Calculated properties

| Compound | Space group | Functional | Remark | Result |
|---|---|---|---|---|
| CaLaPd2Ge4 | Amm2 | DFT-r2SCAN | - | resistivity times mean free path along worst axis 41.5 ×10⁻¹⁶ Ω m² |
| YPaGe2O8 | I-4m2, no. 119 | DFT-r2SCAN | - | nearest neighbours (Ge–O) 1.75 Å; nearest neighbours (Pa–O) 2.24 Å; nearest neighbours (Y–O) 2.27 Å |
| Cs2GaBr5 | I4mm | r2SCAN+rVV10 | - | electron density of states mass 0.53 m_e; effective density of conduction states at 300 K 9.8e+18 per cm³; distance to the next conduction band 1.92 eV; hole mass 2.2 m_e; hole density of states mass 3.3 m_e; effective density of valence states at 300 K 1.5e+20 per cm³ |
| Mg5Au4Ga | P4/mmm, no. 123 | DFT-r2SCAN | metallic, and in good metals electrons carry most of the heat | bulk over shear modulus 2.68; longitudinal sound speed 3.65 km/s; transverse sound speed 1.82 km/s; mean sound speed 2.05 km/s; Debye temperature 234 K; minimum lattice thermal conductivity 0.60 W/(m K) |